Within r2SCAN+rVV10, a Si atom (in SiH2; bonded to 2 H, and to Co and 2 Si of the surface) of reacted SiH2I2 (split into SiH2 (on Co and Si) and 2 × I (on Co and Si)) on CoSi2(111) (bare, Si-Co-Si termination) (θ = 0.91 nm⁻²) (remark: other products may be lower) is found to have a d_min(Si–H) of 1.48 angstrom, a largest bonded Si–H distance of 1.49 angstrom, a bond length between adsorbate Si and surface Co of 2.25 angstrom, a shortest bond length Si-Si (to the surface) of 2.52 Å, a longest bond length Si-Si (to the surface) of 2.53 Å and a height above the topmost non-hydrogen atom of the adsorbate-free surface of 1.6 angstrom.

A Si atom (bonded to 3 H and N; one of 2 alike) of intact adsorbed trisilylamine on bare TiN (100) substrate (θ = 0.86 nm⁻²) was studied in r2SCAN+rVV10 (remark: at best metastable, as a reacted form is lower), where its d_min(Si–H) equals 1.47 angstrom, its largest bonded Si–H distance equals 1.50 angstrom, its interatomic distance between bonded Si and N atoms equals 1.77 angstrom and its height above the topmost non-hydrogen atom of the adsorbate-free surface equals 2.8 angstrom.

A Si atom (bonded to 3 H, and to Si and Ti of the surface) of intact adsorbed Si2H6 on pristine C54 TiSi2(001) (θ = 0.64 nm⁻²) was studied in r2SCAN+rVV10 (remark: the thin slab distorts; the surface is metastable, as it has a lower form; partly dissociated, with a bond stretched by over 18%; at best metastable, as a reacted form is lower), where its d_min(Si–H) equals 1.49 angstrom, its largest bonded Si–H distance equals 1.61 angstrom, its silicon–silicon bond length to the surface equals 2.42 angstrom, its bond length between adsorbate Si and surface Ti equals 2.59 angstrom and its height above the topmost non-hydrogen atom of the adsorbate-free surface equals 2.2 angstrom.

Within r2SCAN+rVV10, a Si atom (bonded to 3 H and N, and to 2 W of the surface) of intact adsorbed trisilylamine on bare (110)-oriented tungsten surface (θ = 0.88 nm⁻²) (remark: partly dissociated, with a bond stretched by over 18%; at best metastable, as a reacted form is lower) is found to have a d_min(Si–H) of 1.48 angstrom, a largest bonded Si–H distance of 1.70 angstrom, an interatomic distance between bonded Si and N atoms of 1.83 angstrom, a bond length between adsorbate Si and surface W of 2.57 angstrom and a height above the topmost non-hydrogen atom of the adsorbate-free surface of 2.0 angstrom.